Calculated properties

| Formula | Space group | Case | Functional | Remark | Result |
|---|---|---|---|---|---|
| Br6 Ge1 Na2 Pb1 | R3, No. 146 | at 3 GPa | DFT-r2SCAN | - | static relative permittivity 25.5 |
| Hg1 S2 Te4 Zn5 | P3m1, No. 156 | - | HISS | - | computed energy band gap 0.93 eV |
| Al2 Bi1 P1 | I-42d, No. 122 | -3% uniaxial strain along [001] | DFT-r2SCAN | - | a 5.974 Å; unit-cell parameter c 11.32 Å; density 4.832 g/cm^3; average nearest-neighbor distance ⟨d$_{NN}$⟩ 2.471 Å; shortest Bi–neighbor distance in the first coordination shell 2.716 Å; first-shell Bi bond distance (max.) 2.716 Å |
| Ca4N2ClI | R-3m | - | r2SCANh+SOC | - | computed lowest direct bandgap 3.468 eV |
| Pd2 Ta3 | I4/mmm, No. 139 | -2% biaxial strain in the (001) plane | r2SCAN+SOC | - | atomic volume 16.5 A^3/atom |
| Ba1 Bi2 La1 Ni2 | P-3m1, No. 164 | - | HISS | - | mean density of states in a window of roughly ±0.2 eV centred on E$_F$ 0.273 states/eV per atom |
| ordered Hg$_{0.25}$Zn$_{0.75}$S$_{0.75}$Te$_{0.25}$ | R3m, No. 160 | - | PET-MAD-S 1.6+D3(BJ) (machine-learned potential) | without LO-TO splitting | highest Γ-point phonon frequency 327 cm-1 |
| Cd3 Se2 Te1 | P3m1, No. 156 | +1.5% biaxial strain in the (0001) plane | DFT-PBEsol | without LO-TO splitting | highest Γ-point phonon frequency 190 cm-1 |
| Sr2Hf2ZrO8 | C2/m | - | DFT-HSE06 | - | computed energy band gap 5.73 eV |
| ordered Sn$_{0.2}$Si$_{0.4}$Ge$_{0.4}$ | Cm, No. 8 | - | PET-OMAD-S (machine-learned potential) | - | bulk modulus B 65 GPa |
| Hf1 W1 Zn4 | F-43m, No. 216 | - | DFT-HSE06 | - | mean density of states in a window of roughly ±0.2 eV centred on E$_F$ 0.347 states/eV per atom |
| Al2 C2 Hf1 Sc3 | P3m1, No. 156 | - | DFT-PBEsol | without LO-TO splitting | highest Γ-point phonon frequency 548 cm-1 |